Simulation summary

| Formula | Method | Remark | Minimum Rh-Rh distance [angstrom] |
|---|---|---|---|
| Σ43 (761)[-111] symmetric tilt grain boundary in fcc Rh | DFT (r2SCAN) | a lower structure may exist; may depend on the cell's size | 2.45 |